La2Ni3CuP4 (No. 115) by DFT-r2SCAN -> reflectance (450 nm) 45 %, reflectance (550 nm) 44 %, reflectance (633 nm) 45 %, reflectance (650 nm) 46 %
YCoC2 (Cmcm) by DFT-r2SCAN -> reflectance (450 nm) 48 %, reflectance (550 nm) 50 %, reflectance (633 nm) 47 %, reflectance (650 nm) 46 %
La5NS4 (No. 166) by DFT-r2SCAN -> reflectance (450 nm) 17 %, reflectance (550 nm) 11 %, reflectance (633 nm) 43 %, reflectance (650 nm) 52 %
Ti3Fe5 (P4/mmm) by DFT-r2SCAN -> reflectance (450 nm) 49 %, reflectance (550 nm) 48 %, reflectance (633 nm) 50 %, reflectance (650 nm) 50 %
Y2RhZn2 (C2/c) by DFT-r2SCAN -> reflectance (450 nm) 52 %, reflectance (550 nm) 51 %, reflectance (633 nm) 54 %, reflectance (650 nm) 55 %
CaCuGa5 (No. 123) by DFT-r2SCAN -> reflectance (450 nm) 75 %, reflectance (550 nm) 76 %, reflectance (633 nm) 74 %, reflectance (650 nm) 73 %
LaMgCu (No. 189) by DFT-r2SCAN -> reflectance (450 nm) 55 %, reflectance (550 nm) 63 %, reflectance (633 nm) 64 %, reflectance (650 nm) 66 %
Rh8SbTe2 (No. 71) by DFT-r2SCAN -> reflectance (450 nm) 60 %, reflectance (550 nm) 65 %, reflectance (633 nm) 65 %, reflectance (650 nm) 65 %
Cu3SeS (P63mc) by DFT-r2SCAN -> reflectance (450 nm) 24 %, reflectance (550 nm) 21 %, reflectance (633 nm) 13 %, reflectance (650 nm) 11 %
SrCuZn2 (No. 166) by DFT-r2SCAN -> reflectance (450 nm) 59 %, reflectance (550 nm) 65 %, reflectance (633 nm) 64 %, reflectance (650 nm) 66 %
Mg2PdAu4 (No. 139) by DFT-r2SCAN -> reflectance (450 nm) 61 %, reflectance (550 nm) 63 %, reflectance (633 nm) 69 %, reflectance (650 nm) 70 %
HfCoIn5 (P4/mmm) by DFT-r2SCAN -> reflectance (450 nm) 58 %, reflectance (550 nm) 57 %, reflectance (633 nm) 51 %, reflectance (650 nm) 51 %
LaAg2Sn2 (P4/nmm) by DFT-r2SCAN -> reflectance (450 nm) 52 %, reflectance (550 nm) 52 %, reflectance (633 nm) 54 %, reflectance (650 nm) 54 %
Y2AuSb4 (No. 115) by r2SCAN+rVV10 -> reflectance (450 nm) 47 %, reflectance (550 nm) 47 %, reflectance (633 nm) 47 %, reflectance (650 nm) 48 %
LuOs3B2 (P6/mmm) by DFT-r2SCAN -> reflectance (450 nm) 39 %, reflectance (550 nm) 51 %, reflectance (633 nm) 61 %, reflectance (650 nm) 61 %
ordered PtGa0.25Al0.75 (No. 146) by DFT-r2SCAN -> reflectance (450 nm) 50 %, reflectance (550 nm) 48 %, reflectance (633 nm) 49 %, reflectance (650 nm) 51 %
CaMgGa2 (No. 62) by DFT-r2SCAN -> reflectance (450 nm) 54 %, reflectance (550 nm) 50 %, reflectance (633 nm) 52 %, reflectance (650 nm) 52 %
Rh6Ga2B (No. 225) by DFT-r2SCAN -> reflectance (450 nm) 60 %, reflectance (550 nm) 65 %, reflectance (633 nm) 63 %, reflectance (650 nm) 61 %
PbNbS2 (No. 194) by DFT-r2SCAN -> reflectance (450 nm) 42 %, reflectance (550 nm) 40 %, reflectance (633 nm) 37 %, reflectance (650 nm) 36 %
Y3NiGa3Ge2 (P-62m) by DFT-r2SCAN -> reflectance (450 nm) 52 %, reflectance (550 nm) 50 %, reflectance (633 nm) 50 %, reflectance (650 nm) 50 %
CoPd2Te6 (No. 12) by r2SCAN+rVV10 -> reflectance (450 nm) 63 %, reflectance (550 nm) 65 %, reflectance (633 nm) 66 %, reflectance (650 nm) 66 %
TaCuZnGa (Pmmm) by DFT-r2SCAN -> reflectance (450 nm) 47 %, reflectance (550 nm) 41 %, reflectance (633 nm) 40 %, reflectance (650 nm) 40 %
LiRhSn4 (I4/mcm) by DFT-r2SCAN -> reflectance (450 nm) 59 %, reflectance (550 nm) 60 %, reflectance (633 nm) 63 %, reflectance (650 nm) 63 %
FeAl5 (No. 51) by DFT-r2SCAN -> reflectance (450 nm) 68 %, reflectance (550 nm) 62 %, reflectance (633 nm) 62 %, reflectance (650 nm) 62 %
La3Ni3Si7 (No. 38) by DFT-r2SCAN -> reflectance (450 nm) 50 %, reflectance (550 nm) 53 %, reflectance (633 nm) 55 %, reflectance (650 nm) 56 %
TiNb2P (No. 63) by DFT-r2SCAN -> reflectance (450 nm) 52 %, reflectance (550 nm) 56 %, reflectance (633 nm) 54 %, reflectance (650 nm) 54 %
Y4Mg3Ir2 (No. 10) by DFT-r2SCAN -> reflectance (450 nm) 52 %, reflectance (550 nm) 56 %, reflectance (633 nm) 57 %, reflectance (650 nm) 57 %
Ca4Ag3Ga (No. 123) by DFT-r2SCAN -> reflectance (450 nm) 46 %, reflectance (550 nm) 59 %, reflectance (633 nm) 69 %, reflectance (650 nm) 69 %
La2PS (No. 123) by r2SCAN+rVV10 -> reflectance (450 nm) 25 %, reflectance (550 nm) 22 %, reflectance (633 nm) 18 %, reflectance (650 nm) 17 %
La4Bi2TeSe (P2/m) by r2SCAN+rVV10 -> reflectance (450 nm) 35 %, reflectance (550 nm) 32 %, reflectance (633 nm) 30 %, reflectance (650 nm) 30 %
Co2RuGa4 (I4/mmm) by DFT-r2SCAN -> reflectance (450 nm) 38 %, reflectance (550 nm) 57 %, reflectance (633 nm) 61 %, reflectance (650 nm) 61 %
Ag5Zn6Al (No. 71) by DFT-r2SCAN -> reflectance (450 nm) 74 %, reflectance (550 nm) 75 %, reflectance (633 nm) 76 %, reflectance (650 nm) 76 %